First-principles data

compound; space group; system; method; remark; result
RuCo; P-3m1; (10-10) surface, 6.9 Å film; PBEsol; -; "DOS near EF (about ±0.2 eV) 1.337 states/eV per atom; DOS spin polarization near EF -26.41 %; maximum atom-resolved spin moment 1.785 Bohr magnetons"
NiAl2 (11-20); #164; thickness t = 9.7 Å; PBE; doubtful: the k-mesh, or the interpolation on it, may be too coarse; DOS near EF (about ±0.2 eV) 0.584 states/eV per atom